First-principles data

Q: What does HISS give for Pt2CoMn9 (space group P-3m1, trigonal) (remark: not the ground state; doubtful: it includes the strain energy of another functional's geometry)?
A: The energy of mixing from Mn3Co and Mn3Pt in the Pm-3m structure is 92.72 meV/atom.

Q: What does r2SCAN meta-GGA give for PtCo2Mn9 (space group P-3m1, trigonal) (remark: doubtful: it includes the strain energy of another functional's geometry)?
A: The energy of mixing from Mn3Co and Mn3Pt in the Pm-3m structure is 190.9 meV/atom.